CVMo (P3m1, trigonal), (3+3) SL / rev-vdW-DF2 (remark: doubtful: it includes the strain energy of another functional's geometry) / E_form: -0.32 eV/atom
HgIn₂S₄ (I4̄, tetragonal) / PET-OMat-S (machine-learned potential) / E_form: -0.45 eV/atom
ZrCoGe (Pnma, orthorhombic) / r2SCAN+rVV10 / E_form: -0.70 eV/atom
BaCaZrPbO₆ (C2/m, monoclinic), (2+2) SL / r2SCAN meta-GGA / E_form: -2.77 eV/atom
Fr₂ZnCdAs₂ (P6̄m2, hexagonal), (1+1) SL / r2SCAN+SOC / E_form: -0.48 eV/atom
SrY₂Se₂S₂ (P2/m, monoclinic), (1+1) SL / HSE06 hybrid DFT / E_form: -2.26 eV/atom
MnFeNi₄GaSi (P4/mmm, tetragonal), (1+1) SL / mBEEF (remark: doubtful: it includes the strain energy of another functional's geometry) / E_form: -0.38 eV/atom
W₂IrCo (P4/mmm, tetragonal) / RPA@r2SCAN / E_form: -0.08 eV/atom
TiCuAu (P6/mmm, hexagonal), (2+2) SL / PET-OMat-S (machine-learned potential) / E_form: -0.18 eV/atom
CeCoSiH (P4/nmm, tetragonal) / r2SCAN meta-GGA / E_form: -0.69 eV/atom
Ca₂PdIrIn (Pmmn, orthorhombic), (2+2) SL / PET-OMAD-S (machine-learned potential) / E_form: -0.57 eV/atom
Mn₄FeCoNi₂ (Pmmm, orthorhombic), (1+1) SL / r2SCAN meta-GGA (remark: doubtful: it includes the strain energy of another functional's geometry) / E_form: 0.30 eV/atom
Ta₃Ti₃WIr₅ (Cmm2, orthorhombic), (1+1) SL / DFT (PBEsol) / E_form: -0.59 eV/atom
Sc3BiSbTe (P2/c), 2 + 2 superlattice / r2SCAN meta-GGA / E_form: -1.12 eV/atom
Pd₄TeS (P3̄m1, trigonal), (2+2) SL / r2SCAN+rVV10 / E_form: -0.19 eV/atom
Sr2AgHgBi2 (P3m1), 2 + 2 superlattice / r2SCAN meta-GGA / E_form: -0.67 eV/atom
NdReGe (P4/nmm, tetragonal) / TM (remark: doubtful: it includes the strain energy of another functional's geometry) / E_form: -0.37 eV/atom
Hf3Si (Pm-3n) / MACE-MPA-0 (machine-learned potential) / E_form: -0.30 eV/atom
PdPt₂NiSiGe (P3m1, trigonal), (1+1) SL / MACE-MPA-0 (machine-learned potential) / E_form: -0.45 eV/atom
CuHg2GaS4 (I-42m) / SevenNet-0 (machine-learned potential) / E_form: -0.34 eV/atom
MgTaPtAu (P4/mmm), 2 + 2 superlattice / OFR2 / E_form: -0.50 eV/atom
TaNbAu₆Zn₄ (P4/mmm, tetragonal), (1+1) SL / r2SCAN meta-GGA / E_form: -0.19 eV/atom
BaCdBiH (P4/nmm, tetragonal) / rev-vdW-DF2 (remark: doubtful: it includes the strain energy of another functional's geometry) / E_form: -0.55 eV/atom
V₅Cu (P4/mmm, tetragonal) / r2SCAN meta-GGA / E_form: 0.05 eV/atom
Ba₂HgSn (P4/mmm, tetragonal) / HSE06 hybrid DFT (remark: doubtful: it includes the strain energy of another functional's geometry) / E_form: -0.63 eV/atom
MoAl₅ (P6₃22, hexagonal) / DFT (PBEsol) / E_form: -0.24 eV/atom
LaYMnRh₂ (Pmmm, orthorhombic), (1+1) SL / PET-OMat-S (machine-learned potential) / E_form: -0.53 eV/atom
ScNbN₂ (P6₃/mmc, hexagonal) / RPA@r2SCAN / E_form: -1.77 eV/atom
Sn3SSeTe (Imm2) / r2SCAN meta-GGA / E_form: -0.33 eV/atom
HfZr3Ti3In (P-6m2), 1 + 1 superlattice / r2SCAN meta-GGA / E_form: -0.02 eV/atom
CsKRbAu₃As₂ (R3m, rhombohedral), (1+1) SL / DFT (PBEsol) / E_form: -0.47 eV/atom
Cr3Ge (P63/mmc) / AM05 (remark: doubtful: it includes the strain energy of another functional's geometry) / E_form: 0.04 eV/atom